C_O near the a-HfO2/a-InGaZnO4 interface, d_int = 1.0 Å (in a-InGaZnO4, from interface #2)
functional: HSE06
remark: one site in one model; shallow levels aren't counted; includes a wider rearrangement of the stack
only stable charge state within the gap of amorphous InGaZnO4: 6 e

In-Ga-Zn oxide (amorphous, 10:1:1 metal atomic ratio), O atom (bonded to 3 In and 1 Zn; 3.90 Å from the defect) at an O vacancy holding two H (charge +2; as one H on metal and a hydroxyl; the missing O was bonded to 2 Ga and 1 Zn; nearest metals Ga at 1.8 Å, Zn at 1.9 Å, Ga at 2.8 Å, Ga at 3.2 Å and In at 3.5 Å)
functional: r2SCAN
remark: such values missed their lab check; a learned potential made the glass
¹⁷O QCC (C_Q): 3.93 MHz
asymmetry parameter η of the electric field gradient tensor: 0.56

hydroxylated anatase TiO2(001) slab with 4.7 terminally bound OH per nm² of surface, N atom (bonded to 2 H and C, and to Ti of the surface) of intact adsorbed BuNH2, adsorbed at a surface density of 0.78 × 10¹⁴ per cm²
functional: r2SCAN on r2SCAN+rVV10 geometries
remark: the real surface's full reconstruction is left out; at best metastable, as a reacted form is lower
N Bader charge (ground state): -1.18 e
net Bader charge of the core-ionized nitrogen atom, core-hole charge included: -1.26 e
ΔN_Bader of the adsorbate (core-hole state minus ground state, overestimates charge transfer): 0.19

baddeleyite (ZrO2), Cl-Y pair (Cl_O–Y_Zr), charge -1, spin 1/2, on the O site with 3 Zr at a mean 2.09 Å, about C1 symmetry, nucleus: Zr with 6 O at 2.09 to 2.29 Å and 1 Cl at 2.46 Å, with the most spin
functional: DD-PBE0 on HSE06 geometries
remark: not checked against measurements
quadrupolar coupling constant of ⁹¹Zr: -27.8 MHz